DFT results

r2SCAN predicts that HfSi in I41/amd has a formation enthalpy of -0.8 eV atom⁻¹. In the lab, HfSi (Pnma) shows a formation enthalpy of -142 kJ/mol (298 K).

PBEsol predicts that OsV₂W₂ in #139 has a formation enthalpy of -0.2 eV atom⁻¹.

r2SCAN predicts that C₄Ta₅Ti₃ in #160 has a formation enthalpy of -0.6 eV atom⁻¹.

r2SCAN predicts that ZrSi3 in Cmcm has a formation enthalpy of -0.4 eV atom⁻¹.

PBEsol gives B₆Cr₅ in #65 a formation enthalpy of -0.5 eV atom⁻¹.

r²SCAN+rVV10 predicts that CN₂Ta₃ in #189 has a formation enthalpy of -1.1 eV atom⁻¹.

r2SCAN predicts that ditantalum carbide in #227 (spin-restricted) has a formation enthalpy of -0.5 eV atom⁻¹. Experimentally, Ta2C (hexagonal) has a formation enthalpy of -202.9 kJ/mol (298 K).

r2SCAN predicts that Hf9HgPb2 in P4/mmm has a formation enthalpy of -0.1 eV atom⁻¹.

r²SCAN+rVV10 predicts that CdGa₁₆Hg₇O₃₂ in #215 has a formation enthalpy of -1.7 eV atom⁻¹.

r2SCAN predicts that Zr6In2N in Fm-3m has a formation enthalpy of -0.6 eV atom⁻¹.

r2SCAN predicts that ErTaIr6 in P4/mmm has a formation enthalpy of -0.7 eV atom⁻¹.

r2SCAN predicts that DyGe₂Ni in #71 has a formation enthalpy of -0.7 eV atom⁻¹.

r2SCAN gives L21 HfInRh₂ a formation enthalpy of -0.8 eV atom⁻¹.

r2SCAN predicts that Te₈Zr₉ in #44 has a formation enthalpy of -0.9 eV atom⁻¹.

r2SCAN predicts that MnFe3Co2Rh2 in Pn-3m has a formation enthalpy of -0.2 eV atom⁻¹.

r2SCAN predicts that AcFe₂O₅Ra in #123 has a formation enthalpy of -2.5 eV atom⁻¹.

r2SCAN gives Y2Hf2Cu2O in I4/mmm a formation enthalpy of -1.0 eV atom⁻¹.

PBEsol gives MgNb₂O₄ in #57 a formation enthalpy of -2.6 eV atom⁻¹.

r2SCAN predicts that GeSi₃Ti₄ in #11 has a formation enthalpy of -0.7 eV atom⁻¹.

r2SCAN predicts that calcium orthoplumbate in #55 has a formation enthalpy of -2.4 eV atom⁻¹.

r2SCAN predicts that Bi2Ga4O9 in Pbam has a formation enthalpy of -1.8 eV atom⁻¹.

r2SCAN gives Be₂Ni₄Zn in #107 a formation enthalpy of -0.3 eV atom⁻¹.

r2SCAN predicts that Cu3Si in P63/mmc has a formation enthalpy of -0.1 eV atom⁻¹. When Cu3Si (phase not stated) is measured, the formation enthalpy is -13.6 kJ/mol.

PBEsol predicts that Hf₂SiV₃ in #194 has a formation enthalpy of -0.3 eV atom⁻¹.

r2SCAN gives Ca₄O₁₂PbTi₃ in #2 a formation enthalpy of -3.0 eV atom⁻¹.

r2SCAN gives B₂OSc₂ in #194 a formation enthalpy of -1.9 eV atom⁻¹.

r²SCAN+rVV10 gives Ca₂Cd₁₂F₁₇Te₉Tl₇ in #115 a formation enthalpy of -1.8 eV atom⁻¹.

r2SCAN predicts that In₃O₁₂Sn₃Zr in #146 has a formation enthalpy of -2.0 eV atom⁻¹.

HSEsol gives Al₂HgMg₄Te₈ in #119 a formation enthalpy of -0.7 eV atom⁻¹.

r2SCAN predicts that B2 cobalt monoaluminide has a formation enthalpy of -0.5 eV atom⁻¹. When CoAl (Pm-3m) is measured, the formation enthalpy is -0.572 eV/atom (298 K).

r2SCAN gives Al₂Co₇Fe₁₁ in #123 a formation enthalpy of -0.2 eV atom⁻¹.

PBEsol gives BiInO₁₂Ta₂Y₂ in #13 a formation enthalpy of -2.6 eV atom⁻¹.